Calculated properties

ordered Zr₂Sn₀.₅Si₀.₅ (P4/mcc) by r²SCAN -> DOS at the Fermi level (SOC included) 0.45 per eV per atom
Ir2VGa (P4/mmm) by r²SCAN -> DOS at the Fermi level (SOC included) 0.40 per eV per atom